Computed values

We ran r2SCAN+rVV10 on ZrO₂:Sr (Pca2₁, 3.12% cation-site substitution, 1.56% of O sites vacant for charge balance) ((001) epitaxial film, biaxial strain of -2%, alloy modelled by one Zr₃₁SrO₆₃ SQS, spatially uniform switching where the spacer layers turn polar and the polar layers turn into spacers) (remark: this method missed its lab check; real films switch at far lower fields) and found that its intrinsic coercive field from the path's steepest slope (forward) is 9.3 MV/cm and its intrinsic coercive field from the path's steepest slope (backward) is 7.5 MV/cm.

When V,N-codoped polar orthorhombic HfO₂ (Pca2₁) with V on 3.12% of cation sites and N on 1.56% of anion sites (fully relaxed, one Hf₃₁VO₆₃N SQS, uniform switching through the tetragonal P4_2/nmc structure) is calculated with DFT-PBEsol (remark: the same calculation in r2SCAN+rVV10 missed its lab check; the tetragonal structure is distorted; real films switch at far lower fields), the intrinsic coercive field from the path's steepest slope (forward) is 19.6 MV/cm and the intrinsic coercive field from the path's steepest slope (backward) is 20.4 MV/cm.

When polar orthorhombic (Pca21) Hf0.5Zr0.5O2 with La on 12.5% of the cation sites and Ta on 12.5% of the cation sites (stress-free, one quasi-random Hf12Zr12La4Ta4O64 cell, uniform polarization reversal with oxygen crossing the cation planes, through Pbcm) is calculated with DFT-PBEsol (remark: the same calculation in r2SCAN+rVV10 missed its lab check; the polar phase is strongly distorted; real films switch at far lower fields), the intrinsic coercive field from the path's steepest slope (forward) is 12.7 MV/cm and the intrinsic coercive field from the path's steepest slope (backward) is 14.7 MV/cm.

We ran DFT-PBEsol on Hf₀.₅Zr₀.₅O₂:Sc (Pca2₁, 6.25% cation-site substitution, 1.56% of O sites vacant for charge balance) ((001) epitaxial film, biaxial strain of -1%, alloy modelled by one Hf₁₅Zr₁₅Sc₂O₆₃ SQS, spatially uniform switching where the spacer layers turn polar and the polar layers turn into spacers) (remark: the same calculation in r2SCAN+rVV10 missed its lab check; real films switch at far lower fields) and found that its intrinsic coercive field from the path's steepest slope (forward) is 11.4 MV/cm and its intrinsic coercive field from the path's steepest slope (backward) is 10.4 MV/cm.

When wurtzite AlN alloyed with Ca and Si at 8.33% and 8.33% of the cation sites, respectively ((0001) film, +1% biaxial strain, Al₄₀Ca₄Si₄N₄₈ SQS cell, homogeneous polarization switching via the h-BN-like structure) is calculated with DFT (LDA) (remark: the same calculation in r2SCAN+rVV10 missed its lab check; real films switch at far lower fields), the intrinsic coercive field from the path's steepest slope (forward) is 34.1 MV/cm and the intrinsic coercive field from the path's steepest slope (backward) is 34.4 MV/cm.

When polar orthorhombic (Pca21) ZrO2 with Al on 12.5% of the cation sites, Ti on 6.25% of the cation sites and compensating vacancies on 3.12% of the O sites (stress-free, one quasi-random Zr26Al4Ti2O62 cell, uniform polarization reversal with the polar and spacer layers swapping roles) is calculated with DFT-PBEsol (remark: the same calculation in r2SCAN+rVV10 missed its lab check; real films switch at far lower fields), the intrinsic coercive field from the path's steepest slope (forward) is 7.6 MV/cm and the intrinsic coercive field from the path's steepest slope (backward) is 7.0 MV/cm.

We ran DFT-PBEsol on HfO₂:Ti (Pca2₁, Ti on 9.38% of cation sites) (fully relaxed, one Hf₂₉Ti₃O₆₄ SQS, uniform switching through the tetragonal P4_2/nmc structure) (remark: the same calculation in r2SCAN+rVV10 missed its lab check; the tetragonal structure is distorted; real films switch at far lower fields) and found that its intrinsic coercive field from the path's steepest slope (forward) is 11.6 MV/cm and its intrinsic coercive field from the path's steepest slope (backward) is 17.8 MV/cm.

We ran r2SCAN+rVV10 on ZrO₂ (polar orthorhombic, No. 29) doped with Y and Ta on 6.25% and 6.25% of the cation sites respectively ((001)-oriented film at 0% epitaxial strain, biaxial, one Zr₂₈Y₂Ta₂O₆₄ special quasirandom structure, uniform switching through the Pbcm phase, oxygen ions passing through the cation planes) (remark: this method missed its lab check; real films switch at far lower fields) and found that its intrinsic coercive field from the path's steepest slope (forward) is 14.0 MV/cm and its intrinsic coercive field from the path's steepest slope (backward) is 14.2 MV/cm.

When N-substituted o-Hf₀.₅Zr₀.₅O₂ (Pca2₁, polar) with N on 6.25% of anion sites and compensating vacancies on 3.12% of O sites (fully relaxed at zero stress, one Hf₁₆Zr₁₆O₅₈N₄ special quasirandom structure, uniform switching path that exchanges the polar and spacer layers) is calculated with DFT-PBEsol (remark: the same calculation in r2SCAN+rVV10 missed its lab check; real films switch at far lower fields), the intrinsic coercive field from the path's steepest slope (forward) is 6.1 MV/cm and the intrinsic coercive field from the path's steepest slope (backward) is 3.2 MV/cm.

When Hf₀.₅Zr₀.₅O₂ in the polar orthorhombic Pca2_1 structure with Al replacing 12.5% and Ce replacing 6.25% of the cations, charge-balanced by vacancies on 3.12% of the O sites (zero stress, single Hf₁₃Zr₁₃Al₄Ce₂O₆₂ SQS, homogeneous polarization switching via Pbcm, O ions crossing the cation planes) is calculated with DFT (LDA) (remark: the same calculation in r2SCAN+rVV10 missed its lab check; real films switch at far lower fields), the intrinsic coercive field from the path's steepest slope (forward) is 17.2 MV/cm and the intrinsic coercive field from the path's steepest slope (backward) is 16.9 MV/cm.

We ran DFT-r2SCAN on HfO₂:Sr (Pca2₁, 3.12% cation-site substitution, 1.56% of O sites vacant for charge balance) ((111) epitaxial film, biaxial strain of -3%, alloy modelled by one Hf₃₁SrO₆₃ SQS, spatially uniform switching where the spacer layers turn polar and the polar layers turn into spacers) (remark: the same calculation in r2SCAN+rVV10 missed its lab check; real films switch at far lower fields) and found that its intrinsic coercive field from the path's steepest slope (forward) is 13.5 MV/cm and its intrinsic coercive field from the path's steepest slope (backward) is 17.1 MV/cm.

We ran r2SCAN+rVV10 on wurtzite GaN alloyed with Ca and Si at 8.33% and 8.33% of the cation sites, respectively (fully relaxed, one Ga₄₀Ca₄Si₄N₄₈ SQS, uniform switching through the layered hexagonal (P6_3/mmc) structure) (remark: this method missed its lab check; real films switch at far lower fields) and found that its intrinsic coercive field from the path's steepest slope (forward) is 42.8 MV/cm and its intrinsic coercive field from the path's steepest slope (backward) is 44.5 MV/cm.

When ZrO₂:Ti (Pca2₁, Ti on 6.25% of cation sites) (fully relaxed, one Zr₃₀Ti₂O₆₄ SQS, uniform switching through the tetragonal P4_2/nmc structure) is calculated with r2SCAN+rVV10 (remark: this method missed its lab check; real films switch at far lower fields), the intrinsic coercive field from the path's steepest slope (forward) is 8.4 MV/cm and the intrinsic coercive field from the path's steepest slope (backward) is 10.0 MV/cm.

We ran DFT (LDA) on ZrO₂ in the polar orthorhombic Pca2_1 structure with Gd replacing 3.12% and Ga replacing 3.12% of the cations, charge-balanced by vacancies on 1.56% of the O sites (zero stress, single Zr₃₀GdGaO₆₃ SQS, homogeneous polarization switching via Pbcm, O ions crossing the cation planes) (remark: the same calculation in r2SCAN+rVV10 missed its lab check; real films switch at far lower fields) and found that its intrinsic coercive field from the path's steepest slope (forward) is 14.6 MV/cm and its intrinsic coercive field from the path's steepest slope (backward) is 13.7 MV/cm.

When polar orthorhombic (Pca21) Hf0.5Zr0.5O2 with Y on 6.25% of the cation sites and compensating vacancies on 1.56% of the O sites ((111) film at -2% biaxial strain, one quasi-random Hf15Zr15Y2O63 cell, uniform polarization reversal with the polar and spacer layers swapping roles) is calculated with DFT-PBEsol (remark: the same calculation in r2SCAN+rVV10 missed its lab check; real films switch at far lower fields), the intrinsic coercive field from the path's steepest slope (forward) is 7.9 MV/cm and the intrinsic coercive field from the path's steepest slope (backward) is 6.4 MV/cm.

When wurtzite AlN alloyed with Ca and Zr at 16.7% and 16.7% of the cation sites, respectively (fully relaxed, one Al₃₂Ca₈Zr₈N₄₈ SQS, uniform switching through the layered hexagonal (P6_3/mmc) structure) is calculated with DFT (LDA) (remark: the same calculation in r2SCAN+rVV10 missed its lab check; real films switch at far lower fields), the intrinsic coercive field from the path's steepest slope (forward) is 16.0 MV/cm and the intrinsic coercive field from the path's steepest slope (backward) is 15.4 MV/cm.